First-principles data

## La₂NiPtO₆ (space group P2₁/c, No. 14), neutral lanthanum vacancy (VLa), 40 atoms per supercell
DFT (r2SCAN) results
average displacement of first-nearest-neighbor atoms away from the defect site: 0.225 Å
maximum host-atom displacement: 0.321 Å

## Nb₄ZnC₂P (space group P6̄m2, No. 187), neutral phosphorus vacancy (VP), 32 atoms per supercell
DFT (r2SCAN) results
average displacement of first-nearest-neighbor atoms away from the defect site: 0.024 Å
maximum host-atom displacement: 0.060 Å